Computed values

Sc2MgPt in P4/mmm; r²SCAN; CIE 1976 lightness: 77; CIE 1976 a* coordinate: 1; CIE 1976 b* coordinate: 9; CIE 1976 a,b chroma: 9
Zr5Mn4Ni in P4/mmm; r²SCAN; CIE 1976 lightness: 81; CIE 1976 a* coordinate: 0.00; CIE 1976 b* coordinate: 6; CIE 1976 a,b chroma: 6
Zr3Au2Al7 in R-3m; r²SCAN; CIE 1976 lightness: 80; CIE 1976 a* coordinate: 1; CIE 1976 b* coordinate: 1; CIE 1976 a,b chroma: 1
Ti2Ga3 in P4/m; r²SCAN; CIE 1976 lightness: 76; CIE 1976 a* coordinate: 2; CIE 1976 b* coordinate: 0.00; CIE 1976 a,b chroma: 2
SrSc2Ni3 in P4/mmm; r²SCAN; CIE 1976 lightness: 73; CIE 1976 a* coordinate: 1; CIE 1976 b* coordinate: 7; CIE 1976 a,b chroma: 7
Ti2Ni9Si in P4/mmm; r²SCAN; CIE 1976 lightness: 83; CIE 1976 a* coordinate: 2; CIE 1976 b* coordinate: -1; CIE 1976 a,b chroma: 2
Ta4NiSi in I422; r²SCAN; CIE 1976 lightness: 75; CIE 1976 a* coordinate: 2; CIE 1976 b* coordinate: -1; CIE 1976 a,b chroma: 2
TaMoZn4 in F-43m; r²SCAN; CIE 1976 lightness: 77; CIE 1976 a* coordinate: -1; CIE 1976 b* coordinate: -1; CIE 1976 a,b chroma: 1